Calculated properties

When an ordered alloy formed by replacing 1 out of every 8 Ga atoms with C in gallium(III) arsenide (F$\bar{4}$3m, no. 216) (charge-neutral Ga$_7$CAs$_8$ cell with F$\bar{4}$3m symmetry, under [111] uniaxial tensile stress, remaining stresses zero) is calculated with r²SCAN (remark: the structure may change to another form before the highest stress; run without spin, though a magnetic state lies lower at the highest stress), the separation of the carbon–arsenic neighbours most extended by the load at 22.5% applied tensile strain is 4.138 Å.